Computed values

compound  symmetry  case  method  remark  result
Lu$_{2}$Ru$_{1.75}$Ti$_{0.25}$O$_{7}$  No. 227  random substitutional alloy  r2SCAN  -  site-averaged size of the atomic-sphere spin moment on ruthenium 1.18 Bohr magnetons
YPdZn2  Cmcm  (001) surface, ending in Zn over YPd  r2SCAN  -  electron work function 4.15 eV
HZO  No. 7  Sr$_{\mathrm{Hf}}$-H$_{\mathrm{i}}$, ordered alloy  HSE06  the host may rearrange around Sr_Hf–H_i(+1)  (1-/1+) transition level above the valence band 1.10 eV; (1-/1+) transition level below the conduction band 4.48 eV
Ca$_{6}$SnO$_{8}$  No. 225  v$_{\mathrm{Ca}}$ defect, at the allowed chemical potentials that minimize its formation energy  r²SCAN with HSE06 band edges  further charges may be stable  formation energy (E$_{F}$ = E$_{g}$/2) 1.86 eV
Ba$_{3}$CaZn$_{2}$ (100) surface  No. 99  Ba$_{2}$Zn-terminated, with BaCaZn beneath  r2SCAN  -  electron work function 2.57 eV
Mg3BiN  Pm-3m  C on Bi's site  HSE06  -  (0/1+) donor level above the valence band 0.16 eV; (0/1+) donor level below the conduction band 1.10 eV; (1-/0) acceptor level above the valence band 0.40 eV; (1-/0) acceptor level below the conduction band 0.86 eV
Ba$_{2}$Bi$_{2}$O$_{5}$ (10-1) surface  No. 14  BaO-terminated, with Bi beneath, from the bulk band edges  HSE06  -  EA 1.56 eV
Zr3O3N2  Cmcm  interstitial Zr  HSE06  further charges may be stable  (3+/4+) transition level above the valence band 2.54 eV; (3+/4+) transition level below the conduction band 1.54 eV; (2+/3+) triple donor level above the valence band 2.93 eV; (2+/3+) triple donor level below the conduction band 1.15 eV; (1+/2+) double donor level above the valence band 2.97 eV; (1+/2+) double donor level below the conduction band 1.11 eV
Mo$_{3}$S$_{4}$ (10-1) surface  No. 2  terminated by 2 S, with Mo beneath  r2SCAN  -  surface energy γ 1.02 J m-2
scandium sesquisulfide  No. 2  Mg$_{\mathrm{Sc}}$ defect, Wyckoff position 2i (0.33, 0.75, 0.75), at the chemical potential limit that most favours the defect  r²SCAN with HSE06 band edges  -  defect formation energy at the valence band maximum (q = +1) 1.81 eV; defect formation energy at the valence band maximum (q = 0) 1.37 eV; defect formation energy at the valence band maximum (q = -1) 1.39 eV
alpha-aluminium oxide  -  La$_{\mathrm{Al}}$-Y$_{\mathrm{Al}}$  PBE0  some electrons of La_Al–Y_Al(-2) may be the host's own  (2-/1-) double acceptor level above the valence band 8.40 eV
Mg3VBr8  R-3m  -  r²SCAN+U+rVV10  -  E$_{exf}$ 12.0 meV/Å^2; exfoliation energy per atom 50 meV per atom; monolayer ionization energy 6.18 eV; χ (monolayer) 2.81 eV; layer thickness z$_{max}$ − z$_{min}$ from atomic coordinates 3.01 Å